Simulation summary

* oxygen-vacancy–sulfur complex near the interface of an amorphous HfO₂ film on amorphous In₂O₃, at a depth of 5.4 Å in amorphous HfO₂ from interface 1: HSE06 (remark: one site in one model; one charge is only metastable; the defect moves or rebonds away from this site; a nearby site is lower; a lower state of another sort isn't counted; includes a wider rearrangement of the stack; an unsure charge correction; its depth differs with its charge; this method missed its lab check) defect level (+6/+5) above EV of a-In₂O₃ 4.48 eV